DFT results

When hafnium molybdenum cobalt silicide (HfMoCo2Si4) in Pmmm is calculated with DFT (PBEsol), the density of states within about 0.2 eV of the Fermi level is 0.560 states/eV per atom, the shear modulus (Hill average) is 49.14 GPa, the Young's modulus (Hill average) is 135.6 GPa, the Poisson's ratio (Hill average) is 0.380, the longitudinal speed of sound in a polycrystal is 5.608 km/s and the transverse speed of sound in a polycrystal is 2.472 km/s. We ran SOGGA11 on Pb2Cd4SSe5 in P3m1 and found that its formation energy is -0.50 eV per atom. We ran HSE06 hybrid DFT on AlB4As5 in Imm2 and found that its calculated smallest direct gap is 1.267 eV. We ran DFT (PBEsol) on Hf4C2AsSe in P-6m2 and found that its density of states within about 0.2 eV of the Fermi level is 0.309 states/eV per atom. We ran MACE-MPA-0 (machine-learned potential) on YbLa2O4I in P4/mmm and found that its formation energy is -2.92 eV per atom. We ran BLYP on Sn2Hg6Se6TeS in Imm2 (remark: doubtful: it includes the strain energy of another functional's geometry) and found that its formation energy is -0.12 eV per atom. We ran r2SCAN+D3(BJ) on C18H10Cl2O2S2 in P-1 (+1.5% uniaxial strain along [100], other dimensions held) and found that its energy relative to the unstrained cell is 0.122 meV/atom and its uniaxial stress, positive in tension is 0.243 GPa. When WCrCo in Imma is calculated with PET-OMat-S (machine-learned potential) (remark: without LO-TO splitting), the highest zone-center phonon is 379 cm⁻¹. When YFe2Ge2 in I4/mmm (+2.25% biaxial strain in the (001) plane, other dimensions held) is calculated with MVS, the density of states within about 0.2 eV of the Fermi level is 0.758 states/eV per atom, the spin polarisation near the Fermi level is -59.72 % and the largest spin moment on one atom is 2.633 μB. We ran r2SCAN meta-GGA on Sb4Ta2O11 in P-1 (+3% biaxial strain in the (001) plane) and found that its volume is 15.3 Å³ per atom. We ran r2SCAN+D3(BJ) on BPH5Br in Cmc2_1 and found that its electron effective mass is 1.61 electron masses. We ran DFT (PBEsol) on La3GeS2 in C2/m (Immm order) and found that its volume is 26.2 Å³ per atom.